Calculated properties

[r2SCAN+rVV10] one adsorbed Mo atom on an Ru(0001) substrate: minimum adatom–Ru distance in the ground-state adsorption geometry = 2.33 Å, perpendicular height over the clean surface's highest atom, in the most favorable site = 1.72 Å, atoms-in-molecules (AIM) charge at the lowest-energy site = 0.51 e, absolute Hirshfeld spin moment of the adatom at its most stable site = 0.00 μB, energy cost of moving from the fcc to the hcp hollow = -0.511 eV